A neutral In vacancy (site 2 of 8) in In8Se7S in P3m1 (48-atom cell) was studied in rVV10 (remark: doubtful), where its M_tot per cell equals 0.333 μ_B and its largest local spin magnetic moment μ_spin equals 0.024 μ_B.